tetragonal cadmium germanium nitride (CdGeN2) (I-42d) by PBEsol → density 6.82 g/cm³